First-principles data

When BaSbBiO6 (space group P312) is calculated with DFT (r2SCAN), the static dielectric constant is 10.4.
We ran DFT (PBEsol) on LiAlS2 (space group P-4m2) and found that its static dielectric constant is 6.9.
When MgCdZn₂S₄ (space group #38) is calculated with DFT (r2SCAN), the static dielectric constant is 8.1.
We ran DFT (PBEsol) on AgAlS2 (space group Pna21) and found that its static dielectric constant is 8.3.
When Sc₄In₃N₇ (space group #160) is calculated with DFT (PBEsol), the static dielectric constant is 44.1.
We ran DFT (PBEsol) on LiAgB₂O₄ (space group #82) and found that its static dielectric constant is 12.5.
When MgGeP₂O₈ (space group #12) (+1% strain applied along the [001] axis) is calculated with r2SCAN+D3(BJ), the static dielectric constant is 8.4.
When BaNiF₆ (space group #166) (uniaxially strained by +2% along [11̄00], zero transverse strain) is calculated with DFT (r2SCAN), the static dielectric constant is 8.4.
When RbTaSCl₄ (space group #5) ((010) plane strained biaxially by -1%) is calculated with DFT (r2SCAN), the static dielectric constant is 6.3.
When ScAuO₂ (space group #194) is calculated with DFT (PBEsol), the static dielectric constant is 14.9.
We ran DFT (PBEsol) on CsHSe (space group #160) and found that its static dielectric constant is 6.5.
When PdHgF6 (space group R-3) is calculated with DFT (r2SCAN), the static dielectric constant is 7.1.
We ran DFT (PBEsol) on Zr₂Rh₂AsP (space group #115) and found that its static dielectric constant is 22.3.
When Tl₃TaS₄ (space group #217) is calculated with DFT (r2SCAN), the static dielectric constant is 18.3.
When CsClF₆ (space group #166) is calculated with DFT (PBEsol), the static dielectric constant is 7.5.
When NaGaGeO₄ (space group #82) is calculated with DFT (PBEsol), the static dielectric constant is 6.6.